DFT results

Q: What does r2SCAN give for CmFeAsO (P4/nmm, tetragonal)?
A: The electron DOS effective mass is 5.6 m_e, the conduction-band effective DOS at 300 K is 3.3e+20 per cm³, the ΔE to next CB (same spin) is 0.00 eV, the valence-band hole effective mass is 0.71 m_e, the hole density-of-states effective mass is 1.0 m_e and the valence band effective density of states Nv at 300 K is 2.6e+19 per cm³.

Task: estimate the r2SCAN+rVV10 result for Cl8 Cs3 Na1 Rb4 (R-3m, rhombohedral).
Answer: electron DOS effective mass 0.44 m_e, conduction-band effective DOS at 300 K 7.3e+18 per cm³, energy distance from the lowest conduction band to the next 0.68 eV, valence-band hole effective mass 5.7 m_e, hole density-of-states effective mass 16 m_e and valence band effective density of states Nv at 300 K 1.6e+21 per cm³

Q: What does r2SCAN+rVV10 give for S4 Tl3 U1 (Cmmm, orthorhombic)?
A: The electron DOS effective mass is 7.5 m_e, the conduction-band effective DOS at 300 K is 5.1e+20 per cm³, the ΔE to next CB (same spin) is 0.00 eV, the valence-band hole effective mass is 0.82 m_e, the hole density-of-states effective mass is 2.0 m_e and the valence band effective density of states Nv at 300 K is 7.1e+19 per cm³.

Task: estimate the r2SCAN+rVV10 result for Ge1 Se5 Sr4 (I4, tetragonal).
Answer: electron DOS effective mass 0.96 m_e, conduction-band effective DOS at 300 K 2.4e+19 per cm³, energy distance from the lowest conduction band to the next 0.43 eV, valence-band hole effective mass 1.8 m_e, hole density-of-states effective mass 4.7 m_e and valence band effective density of states Nv at 300 K 2.6e+20 per cm³

Q: What does r2SCAN give for Al1 F6 Np1 (Fm-3m, cubic)?
A: The electron DOS effective mass is 18 m_e, the conduction-band effective DOS at 300 K is 1.9e+21 per cm³, the ΔE to next CB (same spin) is 0.00 eV, the energy separation to the opposite-spin conduction band minimum is 0.71 eV, the hole density-of-states effective mass is 22 m_e and the valence band effective density of states Nv at 300 K is 2.7e+21 per cm³.

Task: estimate the r2SCAN result for F2 K5 O4 Rh1 (Amm2, orthorhombic).
Answer: electron DOS effective mass 12 m_e, conduction-band effective DOS at 300 K 1e+21 per cm³, energy distance from the lowest conduction band to the next 0.22 eV, valence-band hole effective mass 12 m_e, hole density-of-states effective mass 15 m_e and valence band effective density of states Nv at 300 K 1.4e+21 per cm³

Q: What does r2SCAN+rVV10 give for C7H6ClNO5 (P-1, triclinic)?
A: The electron DOS effective mass is 5.3 m_e, the conduction-band effective DOS at 300 K is 3.1e+20 per cm³, the energy distance from the lowest conduction band to the next is 0.05 eV, the valence-band hole effective mass is 6.8 m_e, the hole density-of-states effective mass is 7.0 m_e and the valence band effective density of states Nv at 300 K is 4.7e+20 per cm³.

Task: estimate the r2SCAN result for Ba1 Nb1 O6 V1 (P3, trigonal).
Answer: electron DOS effective mass 15 m_e, conduction-band effective DOS at 300 K 1.5e+21 per cm³, energy distance from the lowest conduction band to the next 0.03 eV, valence-band hole effective mass 2.5 m_e, hole density-of-states effective mass 2.3 m_e and valence band effective density of states Nv at 300 K 8.5e+19 per cm³

Q: What does r2SCAN give for yttrium fluoride (P63cm, hexagonal)?
A: The electron DOS effective mass is 17 m_e, the conduction-band effective DOS at 300 K is 1.7e+21 per cm³, the energy distance from the lowest conduction band to the next is 0.00 eV, the valence-band hole effective mass is 7.3 m_e, the hole density-of-states effective mass is 6.6 m_e and the valence band effective density of states Nv at 300 K is 4.2e+20 per cm³.

Q: What does r2SCAN give for Ag2 Cl6 Li2 Mg1 (C2/m, monoclinic)?
A: The electron DOS effective mass is 0.44 m_e, the conduction-band effective DOS at 300 K is 7.2e+18 per cm³, the energy distance from the lowest conduction band to the next is 1.82 eV, the valence-band hole effective mass is 2.5 m_e, the hole density-of-states effective mass is 7.1 m_e and the valence band effective density of states Nv at 300 K is 4.8e+20 per cm³.

Q: What does r2SCAN+rVV10 give for Ba1 Bi1 Cd1 K2 Sb1 (Pmc21, orthorhombic)?
A: The electron DOS effective mass is 0.083 m_e, the conduction-band effective DOS at 300 K is 6e+17 per cm³, the energy distance from the lowest conduction band to the next is 0.92 eV, the valence-band hole effective mass is 0.68 m_e, the hole density-of-states effective mass is 1.7 m_e and the valence band effective density of states Nv at 300 K is 5.3e+19 per cm³.

Q: What does r2SCAN+rVV10 give for C10H10O4 (P-1, triclinic)?
A: The electron DOS effective mass is 4.7 m_e, the conduction-band effective DOS at 300 K is 2.5e+20 per cm³, the energy distance from the lowest conduction band to the next is 0.05 eV, the valence-band hole effective mass is 4.2 m_e, the hole density-of-states effective mass is 4.9 m_e and the valence band effective density of states Nv at 300 K is 2.7e+20 per cm³.

Task: estimate the r2SCAN+U+rVV10 result for As4 Co1 H10 O16 (P-1, triclinic).
Answer: electron DOS effective mass 0.50 m_e, conduction-band effective DOS at 300 K 8.8e+18 per cm³, ΔE to next CB (same spin) 0.46 eV, hole density-of-states effective mass 19 m_e, valence band effective density of states Nv at 300 K 2.1e+21 per cm³ and splitting between the top valence band and the next same-spin band 0.15 eV

Q: What does r2SCAN give for K1 Pd1 Pu1 S3 (Cmcm, orthorhombic)?
A: The electron DOS effective mass is 8.7 m_e, the conduction-band effective DOS at 300 K is 6.5e+20 per cm³, the ΔE to next CB (same spin) is 0.00 eV, the valence-band hole effective mass is 1.6 m_e, the hole density-of-states effective mass is 2.5 m_e and the valence band effective density of states Nv at 300 K is 9.7e+19 per cm³.

Q: What does r2SCAN+rVV10 give for Cl4 Li1 Rb1 Zn1 (P21/m, monoclinic)?
A: The electron DOS effective mass is 0.47 m_e, the conduction-band effective DOS at 300 K is 8.1e+18 per cm³, the energy distance from the lowest conduction band to the next is 1.19 eV, the valence-band hole effective mass is 2.0 m_e, the hole density-of-states effective mass is 5.1 m_e and the valence band effective density of states Nv at 300 K is 2.9e+20 per cm³.

Q: What does r2SCAN give for Ag2 S3 Se1 Y2 (Cm, monoclinic)?
A: The electron DOS effective mass is 0.48 m_e, the conduction-band effective DOS at 300 K is 8.4e+18 per cm³, the energy distance from the lowest conduction band to the next is 0.25 eV, the valence-band hole effective mass is 0.66 m_e, the hole density-of-states effective mass is 0.64 m_e and the valence band effective density of states Nv at 300 K is 1.3e+19 per cm³.

Q: What does r2SCAN+rVV10 give for Sr3Ce2ZrAs6 (C2/m)?
A: The electron DOS effective mass is 12 m_e, the conduction-band effective DOS at 300 K is 1e+21 per cm³, the energy distance from the lowest conduction band to the next is 0.00 eV, the valence-band hole effective mass is 0.90 m_e, the hole density-of-states effective mass is 1.5 m_e and the valence band effective density of states Nv at 300 K is 4.7e+19 per cm³.

Task: estimate the r2SCAN result for N6 Th3 W1 (Cmc21, orthorhombic).
Answer: electron DOS effective mass 3.4 m_e, conduction-band effective DOS at 300 K 1.6e+20 per cm³, energy distance from the lowest conduction band to the next 0.21 eV, valence-band hole effective mass 2.0 m_e, hole density-of-states effective mass 3.8 m_e and valence band effective density of states Nv at 300 K 1.9e+20 per cm³

Q: What does r2SCAN give for Al3 O6 Y1 (C2/c, monoclinic)?
A: The electron DOS effective mass is 0.52 m_e, the conduction-band effective DOS at 300 K is 9.4e+18 per cm³, the energy distance from the lowest conduction band to the next is 1.03 eV, the valence-band hole effective mass is 3.1 m_e, the hole density-of-states effective mass is 4.2 m_e and the valence band effective density of states Nv at 300 K is 2.1e+20 per cm³.

Task: estimate the r2SCAN+rVV10 result for C15H14N2O6 (P-1, triclinic).
Answer: electron DOS effective mass 9.1 m_e, conduction-band effective DOS at 300 K 6.9e+20 per cm³, energy distance from the lowest conduction band to the next 0.09 eV, valence-band hole effective mass 8.4 m_e, hole density-of-states effective mass 6.5 m_e and valence band effective density of states Nv at 300 K 4.1e+20 per cm³

Q: What does r2SCAN give for beta-NaFeO2-type magnesium silicon nitride?
A: The electron DOS effective mass is 0.36 m_e, the conduction-band effective DOS at 300 K is 5.5e+18 per cm³, the energy distance from the lowest conduction band to the next is 1.08 eV, the valence-band hole effective mass is 1.6 m_e, the hole density-of-states effective mass is 3.1 m_e and the valence band effective density of states Nv at 300 K is 1.4e+20 per cm³.

Task: estimate the r2SCAN+U result for Ba1 Co1 O2 (P3121, trigonal).
Answer: electron DOS effective mass 0.61 m_e, conduction-band effective DOS at 300 K 1.2e+19 per cm³, ΔE to next CB (same spin) 0.45 eV, valence-band hole effective mass 6.2 m_e, hole density-of-states effective mass 4.7 m_e and valence band effective density of states Nv at 300 K 2.5e+20 per cm³

Q: What does r2SCAN give for Cs2RbSn2F7 (C2/m)?
A: The electron DOS effective mass is 0.93 m_e, the conduction-band effective DOS at 300 K is 2.3e+19 per cm³, the energy distance from the lowest conduction band to the next is 0.26 eV, the valence-band hole effective mass is 2.1 m_e, the hole density-of-states effective mass is 1.9 m_e and the valence band effective density of states Nv at 300 K is 6.6e+19 per cm³.

Q: What does r2SCAN+rVV10 give for Ca1 K2 Pa1 S4 (P2/m, monoclinic)?
A: The electron DOS effective mass is 4.4 m_e, the conduction-band effective DOS at 300 K is 2.3e+20 per cm³, the ΔE to next CB (same spin) is 0.13 eV, the hole density-of-states effective mass is 24 m_e, the valence band effective density of states Nv at 300 K is 2.9e+21 per cm³ and the splitting between the top valence band and the next same-spin band is 2.02 eV.